Computed values

PBEsol gives the (001) surface of GaAl2PAs2 (space group Immm) (11.3 Å film) an average DOS within approximately ±0.2 eV of the Fermi level of 0.306 states/eV per atom.